Computed values

Mg₃TiPt₁₂ (#123) was studied in r²SCAN, where its states at the Fermi level per eV per atom of its element (Ti 3d) equals 0.42 and its states at the Fermi level per eV per atom of its element (Pt 5d) equals 0.82.